First-principles data

Formula  System  Method  Remark  Segregation energy from a substitutional site in bulk Mo (negative if bound) [eV]
Ti at the bcc Mo Σ13 (431)[-111] symmetric tilt boundary  substitutional at the most compressed Mo site, one solute per 1.01 nm²  r2SCAN  this method missed its lab check  0.38